First-principles data

We ran HSE06 on Li substituting for Zn in Sr4Zn [I4/mmm] (1 in 5) and found that its substitution energy is 0.3 eV.

We ran r2SCAN+D3(BJ) on In2Ga2S3Se [R3m] and found that its lattice constant a is 3.774 Å and its lattice constant c is 48.17 Å.

When a Mo_{Al} center in chalcopyrite silver aluminum telluride (1-in-8 replacement) is calculated with LDA, the net spin moment of the cell is 1 μB and the largest spin moment on one atom is 0.914 μB.

We ran HSE12 on a thin film exposing the (110) face of Cd2ZnSe3 (cadmium zinc selenide) (approximately 8 Å in thickness, {21-30}-oriented in the parent hexagonal frame, sulfur in place of the outermost selenium) and found that its theoretical smallest direct gap is 3.042 eV.